First-principles data

gaseous CHCl2Br (name: bromodichloromethane) was studied in PBE0-D3(BJ)//ωB97X-D3(BJ) (remark: not checked against measurements), where its adiabatic electron affinity (the anion is in loosely held pieces) equals 1.37 eV and its anion vertical detachment energy (the anion is in loosely held pieces) equals 3.61 eV.
gaseous HCOF (name: formyl fluoride) was studied in CCSD(T)//ωB97X-D3(BJ) (remark: not checked against measurements; the ion is at best metastable), where its adiabatic electron affinity equals -0.67 eV and its anion vertical detachment energy equals 0.59 eV.